DFT results

formula; symmetry; system; theory; magnetic moment of Mo [μB]
Ir; Fm-3m; solute Mo on the (111) surface, unreconstructed, with the B step (close-packed, with a triangular microfacet), on the vicinal (332) surface with terraces 12.5 Å wide, one Mo per 8.1 Å of step, with Mo in place of a top-layer Ir atom in the terrace's middle; r2SCAN+rVV10 on rescaled PBEsol geometries; 0.0